{"formula": "diffusion of the pair of substitutional Si and a vacancy on Al sites along the Σ3 (112)[1-10] symmetric tilt grain boundary in L12 Al3Sc", "xc": "r2SCAN", "remark": "not checked against measurements", "segregation energy from the same defect in bulk Al3Sc (negative if bound) [eV]": -0.94}